Im-3m Ta(100) on P41212 TeO2(101) by r2SCAN+rVV10 => shortest distance across the interface 1.93 Å, interfacial dipole energy -0.67 eV
MoSeTe on CdI2 by r2SCAN+rVV10 with HSE06 band edges => CBM of the top layer relative to the bottom layer 0.162 eV